Simulation summary

Compound  Space group  Method  Heat of formation [eV per atom]
cubic PaThO₄  Fd3̄m  r²SCAN  -4.00
BeSi2B2  P63mc  r²SCAN  -0.01
orthorhombic ZrAcO₂N  Pnma  PBEsol  -2.83
Hf3TiN2  Amm2  r²SCAN  -1.35